Computed values

| crystal | space group | system | functional | remark | result |
|---|---|---|---|---|---|
| the reaction WF6(g) + 3/4 Si2H6(g) → W(s) + 3/2 SiF4(g) + 9/4 H2(g) | - | - | r2SCAN+rVV10//rev-vdW-DF2 | this method missed its lab check, putting depositions too far uphill | electronic contribution to the reaction energy -5.47 eV; ΔG$_{rxn}$ (200 °C, each gas at 1 bar) -6.51 eV; ΔG$_{rxn}$ (300 °C, each gas at 1 bar) -6.71 eV; ΔG$_{rxn}$ (400 °C, each gas at 1 bar) -6.91 eV |
| Si DB (N_3 back-bonds) with added S, Si$_{3}$N$_{4}$ on polar GaN, near-interface | - | 1.0 Å inside the a-Si$_{3}$N$_{4}$ layer, measured from interface 2 with the N-face (000$\bar{1}$) of GaN | HISS | one site in one model; the site was built around H, so may be tight; a lower structure may be missing; the passivant also bonds to other atoms; its rebonding leaves an atom further out short of a bond; not checked against measurements | passivation reaction energy (negative if exothermic) exchanging atoms with orthorhombic S8 (Fermi level at mid-gap of GaN) -0.06 eV; passivation reaction energy (negative if exothermic) from H2S, releasing H2 (Fermi level at mid-gap of GaN) 0.43 eV |
| amorphous Ga$_{2}$O$_{3}$ (a-Ga$_{2}$O$_{3}$) | - | O atom (neighbours Ga at 1.91 Å (which has 5 O), Ga at 1.96 Å (5 O), Ga at 1.99 Å (5 O); 2.78 Å from the defect) at interstitial H (charge -1; as H on metal; nearest metals Ga at 1.5 Å, Ga at 2.5 Å, Ga at 2.8 Å, Ga at 3.0 Å and Ga at 3.2 Å) | HSE06 ΔSCF on r2SCAN geometries | not checked against measurements; a learned potential made the glass; usually not the lowest form at this charge; includes a lasting rearrangement of the glass; without the cell's charged background, about 0.2 eV higher per unit of positive charge | O 1s XPS binding energy shift vs. the mean over O atoms in the defect-free film -0.95 eV |
| wurtzite ZnO | P63mc | Ag on Zn's site next to S on O's site, in its lowest form at each charge | DFT-HSE06 | its two charges lie on unlike sites or axes; not checked against measurements | transition level ε(3+/0) measured from the VBM 0.77 eV; pressure coefficient of ε(+3/0) − E$_{V}$ -25 meV/GPa; d(E$_{C}$ − E$_{T}$)/dp, +3/0 level 41 meV/GPa |
| amorphous In-Ga-Zn-O (In:Ga:Zn = 10:1:1) | - | In atom (bonded to 5 O; 3.70 Å from the defect) at an O vacancy holding one H (charge +1; as H on metal; the missing O was bonded to 3 In and 1 Ga; nearest metals Ga at 1.9 Å, In at 2.3 Å, In at 2.5 Å, In at 2.8 Å and In at 3.5 Å) | DFT-r2SCAN | not checked against measurements; a learned potential made the glass; without the cell's charged background, about 0.2 eV higher per unit of positive charge; with the core hole its sign may differ | initial-state ΔBE(In 1s) vs. the In mean in the defect-free film 0.03 eV; ΔE$_{B}$(In 1s, initial state) with respect to the same site in the defect-free cell 0.07 eV |
| Ge(100)-(2×1), with one H on each dimer atom | - | etch step (*Ge)2(*GeH)Ge• + PF5(g) → (*Ge)2(*GeH)GeF + PF4(g) (the dangling bond taking F from PF5), 1.28 nm² cell | r2SCAN+rVV10 | other bonds change too | ZPE contribution to the overall reaction energy (reactants and products both separated) -0.08 eV |
| unfunctionalized RuO$_{2}$(110) | - | ordered monolayer of the alcohol C8H18O (R-OH → RO* + H*, R = octyl, H* on a surface anion), 3.4 molecules/nm², 2 per cell | rev-vdW-DF2 | not checked against measurements; r2SCAN+rVV10's magnetism here may be an artefact; without spin, though the layer may be magnetic | energy change per molecule on reaction of the gas with the uncoated surface (negative if energy is released) -2.24 eV; ΔE$_{rxn}$ per unit area (vs uncoated surface + gas, negative if exothermic) -7.6 eV/nm² |
| HfZrO$_{4}$ | #7 | Sc–Sc defect pair (Sc$_\text{Hf}$–Sc$_\text{Hf}$), polar orthorhombic phase, Hf and Zr in alternate (001) planes, charge -1, spin 1/2, about C1 symmetry, nucleus: Zr with 7 O at 2.04 to 2.25 Å, 2.25 Å from the atom with the most spin | DFT-HSE06 | this charge is never the stable one | ⁹¹Zr quadrupole coupling constant C$_{Q}$ -32.8 MHz; electric field gradient asymmetry parameter 0.31; N↑ − N↓ in the atom's Voronoi cell -0.010 electrons; integrated s spin density inside the atomic PAW sphere -0.002 electrons; d-orbital spin population in the atom's PAW sphere -0.008 electrons |
| clean AlN(0001)-(2×2) surface with Al adatoms | - | neutral Sc atom on Al's site, surface supercell of 1.00 nm² | RPBE//r2SCAN+rVV10 | r2SCAN+rVV10 missed its lab check | adatom-bearing-site surface segregation energy relative to the fifth atomic layer (negative if favorable) -0.47 eV; surface segregation energy from the fifth atomic layer to a threefold site (negative if favourable) -1.66 eV; segregation energy, E(atomic layer 3) − E(atomic layer 5) -0.07 eV |
| the reaction H2* + Cl* → HCl* + H* on Co/Si-terminated CoSi(100) precovered with 8.5 Cl per nm² | - | 1.17 nm² cell | optB88-vdW//rev-vdW-DF2 | the same calculation in rev-vdW-DF2 missed its lab check on clean surfaces' barriers; the surface itself rearranges; the barrier may be too high, as the path starts above the reactants' lowest state | reverse activation energy relative to the separately adsorbed products 1.22 eV |
| cubic BN | - | Fe atom occupying a B lattice site (Fe$_\text{B}$), 1 × 10^20 defects per cm^3, each with charge -2 and 3 unpaired electrons, no phonon scattering by free carriers | PBEsol (partly with r2SCAN force constants) + T-matrix and Boltzmann transport | the same calculation in r2SCAN missed its lab check on dopants that give free carriers; leaves out scattering by the defect's spin or reorientation; from a small supercell, whose images affect the defect strongly | κ$_{lat}$ at 300 K with the defects modeled as pure mass disorder 390 W m⁻¹ K⁻¹ |
| Nb(110) (clean surface) | - | ordered monolayer of the phosphonic acid C12H27O3P (R-PO(OH)2 → RPO3H* + ½ H2, R = dodecyl), 5.21 molecules/nm², 2 per cell | optB88-vdW on rev-vdW-DF2 geometries | not checked against measurements | energy change per molecule on reaction of the gas with the uncoated surface (negative if energy is released) -4.50 eV |
| amorphous In-Ga-Zn oxide (In:Ga:Zn = 4:1:1) | - | O atom (bonded to 3 In; 3.64 Å from the defect) at an O vacancy holding one H (charge -1; as H on metal; the missing O was bonded to 4 In; nearest metals In at 1.8 Å, In at 2.1 Å, In at 2.5 Å, In at 2.5 Å and Ga at 3.4 Å) | DFT-r2SCAN | such values missed their lab check; a learned potential made the glass; it may ionize in a larger cell; metals trap two of the electrons, and in HSE06 such forms are almost never as stable as charge +1; the sign means little, as η is near 1 | oxygen-17 quadrupolar coupling C_Q 2.88 MHz; quadrupolar asymmetry parameter η$_{Q}$ 0.91 |
| Cu replacing Si at the NiSi$_{2}$(111)/TiN(111) coincidence interface (Si-terminated NiSi$_{2}$, Ti-terminated TiN) | - | solute coverage 1 atom per 0.88 nm², 7:12 coincidence cell, 10.9° rotation, TiN strained -2.8% and -2.8% | RPBE | not checked against measurements; an idealized interface, with no sites tried inside the TiN | minimum segregation energy over all sites, relative to a substitutional site in bulk NiSi$_{2}$ (negative if bound) 0.27 eV |
| Si | - | Se–Au defect pair (Se$_\text{Si}$–Au$_\text{Si}$), charge +2, spin 1/2, about Cs symmetry, nucleus: Au with 3 Si at 2.41 to 2.43 Å and 1 Se at 2.71 Å, part of the defect, 2.41 Å from the atom with the most spin | DFT-HSE06 | transition-metal guests' couplings missed their lab check | ¹⁹⁷Au isotropic hyperfine coupling constant -46.3 MHz; gold-197 anisotropic hf parameter b (A∥ = a + 2b) 19.3 MHz |
| formation of SiH$_{3}$(OH) and GeF$_{2}$(OH)$_{2}$ from H$_{2}$O and GeF$_{2}$(OH)(OSiH$_{3}$) in aqueous solution | - | non-ionized species at 1 mol·L⁻¹ in pure water, solvent not modeled explicitly | DLPNO-CCSD(T)/CBS//B3LYP-D4 plus ωB97M-V/SMD solvation | checked against only a few measurements | Gibbs free energy change for the reaction at 25 °C -4.8 kJ/mol |